a-InZnO (In:Zn = 5:1), O vacancy with one H 2.3 Å away (charge 0; as H on metal; the missing O was bonded to 3 In; the metals nearest to the vacant site are In at 1.9 Å, In at 2.1 Å, In at 2.2 Å, In at 2.9 Å and In at 3.3 Å) by HSE (remark: not checked against measurements; a learned potential made the glass; it may ionize in a larger cell) → excess energy over the mean of the next higher and next lower charge states (positive means never the ground state) 1.05 eV
a-InGaZnO4 (low density, 5.24 g/cc), O vacancy holding one H (charge 0; as H on metal; the missing O was bonded to 2 Ga and 1 Zn; nearest metals Ga at 1.7 Å, Zn at 2.0 Å, Ga at 2.3 Å, Zn at 3.0 Å and Zn at 3.4 Å) by HSE (remark: not checked against measurements; a learned potential made the glass; it may ionize in a larger cell) → excess energy over the mean of the next higher and next lower charge states (positive means never the ground state) 0.91 eV